Simulation summary

PBE+D3(BJ) run on KYF2I2 (R3m) finished: hole conductivity effective mass (directional harmonic mean) = 0.786 mₑ, Voigt–Reuss–Hill shear modulus = 7.41 GPa, Young's modulus (Voigt–Reuss–Hill average) = 20.06 GPa, elastic stiffness c11 = 35.07 GPa, elastic stiffness c12 = 22.92 GPa
DFT-PBEsol run on Sc2InGaO6 (R3, No. 146), under uniaxial strain of +3% in the [1-100] direction, other dimensions fixed (remark: doubtful) finished: hole conductivity effective mass (directional harmonic mean) = 1.936 mₑ
PBE+D3 run on K2Si2O5 (I41/a, No. 88), +2% biaxial strain parallel to (110) (remark: doubtful) finished: hole conductivity effective mass (directional harmonic mean) = 4.149 mₑ
SCAN run on ZrTiO4 (Pc, No. 7), -3.6% biaxial strain parallel to (010) finished: hole conductivity effective mass (directional harmonic mean) = 1.562 mₑ
DFT (LDA) run on Bi2O2BrI (P4mm, No. 99) (remark: doubtful) finished: hole conductivity effective mass (directional harmonic mean) = 0.686 mₑ
rSCAN run on wolframite-type ScNbO4, -1% biaxial strain parallel to (001) (remark: doubtful) finished: hole conductivity effective mass (directional harmonic mean) = 1.285 mₑ
DFT-PBE run on LaLuNb2O8 (C2, No. 5) (remark: doubtful) finished: hole conductivity effective mass (directional harmonic mean) = 1.753 mₑ
DFT-r2SCAN run on In2AlSb3 (I-4m2, No. 119) finished: hole conductivity effective mass (directional harmonic mean) = 0.090 mₑ
DFT-r2SCAN run on SnMgSiGeN4 (Cm), +2% biaxial strain in the (001) plane, other dimensions held (remark: doubtful) finished: hole conductivity effective mass (directional harmonic mean) = 0.683 mₑ
DFT-PBE run on GaSc2In2N5 (R3m) (remark: doubtful) finished: hole conductivity effective mass (directional harmonic mean) = 0.462 mₑ
r2SCAN+rVV10 run on Sc3InAl2N6 (C2), -3% uniaxial strain along [001] finished: hole conductivity effective mass (directional harmonic mean) = 0.529 mₑ, ΔE vs. the undeformed cell = 12.79 meV/atom, σ_uniaxial (tensile > 0) = -12.97 GPa
vdW-DF-cx run on BeCaO2 (I-42d, No. 122) finished: hole conductivity effective mass (directional harmonic mean) = 1.335 mₑ
PBE+D3(BJ) run on SiO2 (Cc, No. 9), P = 6 GPa (remark: doubtful) finished: hole conductivity effective mass (directional harmonic mean) = 3.051 mₑ
DFT (LDA) run on Si2GeO6 (C222, No. 21), -2% biaxial strain parallel to (001) (remark: doubtful) finished: hole conductivity effective mass (directional harmonic mean) = 2.337 mₑ
DFT-PBEsol run on Ca2OI2 (Cmmm, No. 65) finished: hole conductivity effective mass (directional harmonic mean) = 0.474 mₑ
DFT-PBEsol run on cubic CaTiO3 (remark: doubtful) finished: hole conductivity effective mass (directional harmonic mean) = 1.122 mₑ
DFT-PBEsol run on Hf2ZrSnO8 (Pmm2, No. 25) (remark: doubtful) finished: hole conductivity effective mass (directional harmonic mean) = 1.685 mₑ
PBE+D3(BJ) run on Al3B5N8 (Imm2, No. 44), P = 1.5 GPa finished: hole conductivity effective mass (directional harmonic mean) = 1.469 mₑ
AM05 run on Sc2Sb2S3Te2Se, sheet finished: hole conductivity effective mass (directional harmonic mean) = 0.185 mₑ
DFT (LDA) run on Mo2SeTe3 (Imm2, No. 44) finished: hole conductivity effective mass (directional harmonic mean) = 1.313 mₑ
DFT-PBEsol run on GaSc5N6 (Amm2, No. 38), -0.5% biaxial strain parallel to (001) finished: hole conductivity effective mass (directional harmonic mean) = 0.366 mₑ, ΔE vs. the undeformed cell = 0.544 meV/atom, ⟨σ_∥⟩ (tension positive) = -1.237 GPa
PW91 run on Li2CaGeO4 (I-42m, No. 121) (remark: doubtful) finished: hole conductivity effective mass (directional harmonic mean) = 3.053 mₑ
GFN1-xTB (tight binding) run on SnSi5C6 (P3m1, No. 156), (0001) biaxial strain, ε_∥ = -4.5%, ε_⊥ = 0 finished: hole conductivity effective mass (directional harmonic mean) = 1.295 mₑ
DFT-PBEsol run on InScO3 (R32, No. 155), shear strain of +0.75% between the [1-100] and [0001] directions (remark: doubtful) finished: hole conductivity effective mass (directional harmonic mean) = 1.374 mₑ
DFT-PBEsol run on BeCd3Zn3Se7 (R3m) finished: hole conductivity effective mass (directional harmonic mean) = 0.251 mₑ
DFT (LDA) run on Cs2PbSnI6 (Pmc21), +1.5% biaxial strain in the (001) plane, other dimensions held (remark: doubtful) finished: hole conductivity effective mass (directional harmonic mean) = 1.257 mₑ
DFT (LDA) run on RbPbI2Br (Pmmm, No. 47), P = 8 GPa (remark: doubtful: the gap is so narrow that the bands may be inverted) finished: hole conductivity effective mass (directional harmonic mean) = 0.168 mₑ
DFT-PBE run on RuFeS4 (P2/m, No. 10) (remark: doubtful) finished: hole conductivity effective mass (directional harmonic mean) = 0.865 mₑ
WC run on In2GaAlO6 (R3) (remark: doubtful) finished: hole conductivity effective mass (directional harmonic mean) = 2.034 mₑ
DFT-PBEsol run on GeSn2SiO8 (Cmm2, No. 35) finished: hole conductivity effective mass (directional harmonic mean) = 1.470 mₑ
PBE+D3(BJ) run on Mg6P3As (R-3m, No. 166) finished: hole conductivity effective mass (directional harmonic mean) = 0.436 mₑ
DFT-PBEsol run on Zr3Si3N8 (R3) finished: hole conductivity effective mass (directional harmonic mean) = 1.352 mₑ